PET-OMat-S (machine-learned potential) run on IrCuAl4 [R-3m], Ag substituting for Ir, 1 in 4 finished: substitution energy E_sub = 2.00 eV
MACE-MPA-0 (machine-learned potential) run on rhombohedral Al4P3As [R3m], substitutional tellurium on the phosphorus site (Te_P) (site 2 of 3), 1 in 12 finished: substitution energy E_sub = 0.89 eV
PET-OMat-S (machine-learned potential) run on trigonal LiCrPBr [P3m1], substitutional tellurium on the bromine site (Te_Br), 1 in 9 finished: substitution energy E_sub = 1.21 eV
PBE+D3 run on gamma-InSe, substitutional gallium on the indium site (Ga_In) (site 1 of 2), 1 in 14 (remark: doubtful: it includes the strain energy of another functional's geometry) finished: substitution energy E_sub = -0.08 eV
r²SCAN+D3(BJ) run on monoclinic HfZr2S2Se2Te2 [C2], substitutional antimony on the zirconium site (Sb_Zr) (site 1 of 2), 1 in 6 finished: substitution energy E_sub = 4.15 eV
PBE+D3(BJ) run on CsICl2 [R-3m], Se substituting for I, 1 in 8 (remark: doubtful: it includes the strain energy of another functional's geometry) finished: substitution energy E_sub = 1.59 eV
LDA run on tetragonal MgCdSn2P4 [I-4], substitutional indium on the cadmium site (In_Cd), 1 in 4 (remark: doubtful: it includes the strain energy of another functional's geometry) finished: substitution energy E_sub = 0.56 eV
PBEsol run on cubic AlF3, substitutional titanium on the aluminum site (Ti_Al), 1 in 8 (remark: doubtful: it includes the strain energy of another functional's geometry) finished: substitution energy E_sub = 1.47 eV
PBEsol run on monoclinic InAl2P3 [Cm], substitutional tin on the indium site (Sn_In) (site 2 of 2), 1 in 6 (remark: doubtful) finished: substitution energy E_sub = 1.06 eV
PBE+D3(BJ) run on hexagonal WSTe [P-6m2], substitutional iodine on the tellurium site (I_Te), 1 in 8 (remark: doubtful) finished: substitution energy E_sub = 0.64 eV
PBE run on tetragonal RuNiSi4 [P4/mmm], substitutional iridium on the ruthenium site (Ir_Ru), 1 in 4 finished: substitution energy E_sub = -0.66 eV
r²SCAN+rVV10+SOC run on monoclinic W3MoSe4Te4 [Pm], substitutional arsenic on the tellurium site (As_Te) (site 3 of 4), 1 in 8 (remark: doubtful: it includes the strain energy of another functional's geometry) finished: substitution energy E_sub = 0.61 eV
PBE run on trigonal NbMoN2 [P-3m1], substitutional tungsten on the molybdenum site (W_Mo), 1 in 8 (remark: doubtful: it includes the strain energy of another functional's geometry) finished: substitution energy E_sub = 0.45 eV
PBEsol run on monoclinic SnSi2N4 [P21/m], substitutional boron on the silicon site (B_Si) (site 2 of 2), 1 in 8 finished: substitution energy E_sub = 3.01 eV
LDA run on cubic Mg3La [Fm-3m], substitutional zirconium on the lanthanum site (Zr_La), 1 in 8 (remark: doubtful) finished: substitution energy E_sub = 1.30 eV
LDA run on TaNb3N4 [P-6m2], W substituting for Ta, 1 in 4 (remark: doubtful: it includes the strain energy of another functional's geometry) finished: substitution energy E_sub = 1.42 eV
PET-OMAD-S (machine-learned potential) run on cubic CsHg2 [Fd-3m], substitutional rubidium on the cesium site (Rb_Cs), 1 in 8 finished: substitution energy E_sub = -0.01 eV
r2SCAN run on cubic Na2MoO4 [Fd-3m], substitutional niobium on the molybdenum site (Nb_Mo), 1 in 8 finished: substitution energy E_sub = 1.09 eV
LDA run on trigonal YCuZnP2 [P3m1], substitutional hafnium on the yttrium site (Hf_Y), 1 in 6 (remark: doubtful: it includes the strain energy of another functional's geometry) finished: substitution energy E_sub = 1.67 eV
PBE+D3(BJ) run on trigonal Ga4Te3Se [P-3m1], substitutional phosphorus on the tellurium site (P_Te) (site 3 of 3), 1 in 18 finished: substitution energy E_sub = 0.60 eV
PBEsol run on tetragonal CaPd2Ge2 [I4/mmm], substitutional hafnium on the calcium site (Hf_Ca), 1 in 5 finished: substitution energy E_sub = 1.38 eV
LAK run on zinc-blende GaAs, substitutional tellurium on the arsenic site (Te_As), 1 in 16 (remark: doubtful: it includes the strain energy of another functional's geometry) finished: substitution energy E_sub = 1.39 eV
PET-OMat-S (machine-learned potential) run on B2 PdMn, substitutional zinc on the manganese site (Zn_Mn), 1 in 16 finished: substitution energy E_sub = -0.82 eV
PET-OMat-S (machine-learned potential) run on tetragonal Al5Sb4Bi [I-4m2], substitutional tin on the bismuth site (Sn_Bi), 1 in 5 finished: substitution energy E_sub = 0.26 eV
PBE run on cubic Li2PdAl [F-43m], substitutional zinc on the aluminum site (Zn_Al), 1 in 8 (remark: doubtful) finished: substitution energy E_sub = 0.27 eV
PBE run on wurtzite SiC, substitutional boron on the carbon site (B_C), 1 in 18 (remark: doubtful: it includes the strain energy of another functional's geometry) finished: substitution energy E_sub = 2.22 eV
PBE+D3(BJ) run on In6PAs3Sb2 [P3m1], Sn substituting for In (site 1 of 6), 1 in 18 (remark: doubtful: it includes the strain energy of another functional's geometry) finished: substitution energy E_sub = 0.46 eV
MACE-MPA-0 (machine-learned potential) run on rhombohedral GaInN2 [R-3m], substitutional magnesium on the indium site (Mg_In), 1 in 7 finished: substitution energy E_sub = -2.53 eV
PBE+D3 run on trigonal In5AlAs6 [P3m1], substitutional cadmium on the indium site (Cd_In) (site 1 of 5), 1 in 15 (remark: doubtful: it includes the strain energy of another functional's geometry) finished: substitution energy E_sub = 0.59 eV
PBEsol run on trigonal CGeSi6 [P3m1], substitutional aluminum on the germanium site (Al_Ge), 1 in 4 (remark: doubtful: it includes the strain energy of another functional's geometry) finished: substitution energy E_sub = 0.68 eV
LDA run on α-BeCl2, substitutional selenium on the chlorine site (Se_Cl), 1 in 20 (remark: doubtful: it includes the strain energy of another functional's geometry) finished: substitution energy E_sub = 3.21 eV
PBEsol run on AlB2-type TiB2 [P6/mmm], Sc substituting for Ti, 1 in 8 finished: substitution energy E_sub = 0.72 eV